According to r²SCAN, intermetallic Nb₄Ir₅In in P4/mmm has an atomic volume of 16.0 A^3/atom. According to r²SCAN, SrFePu₂N₄ (strontium iron plutonium nitride) in Cmcm has an atomic volume of 14.9 A^3/atom.